## monoclinic ZrO2 (space group P21/c), Ge on Zr's site next to Y on Zr's site
PBE0 results
remark: the host may rearrange around Ge_Zr–Y_Zr(+1)
binding energy Eb (positive means attraction) for (Ge_Zr-Y_Zr)[+] from Ge_Zr[+] + Y_Zr[0]: 0.45 eV

## LaSbS (space group P4/nmm), (0 0 1) facet, S-terminated, with La beneath
r²SCAN+rVV10 results
mean tensile surface stress (τ11 + τ22)/2: 2.1 N/m

## WMoSe2S2 (space group P-6m2), Nb on W's site, in the growth that favours it most
r²SCAN+rVV10 with HSE06 band edges results
formation energy E_f of the defect with charge 0 for a Fermi level at the top of the valence band: 0.04 eV
formation energy E_f of the defect with charge -1 for a Fermi level at the top of the valence band: 0.12 eV

## potassium amide (space group P2_1/m), (1 1 0) facet, H-terminated, with H and KN beneath
r²SCAN+rVV10 results
computed Eg(surface): 2.38 eV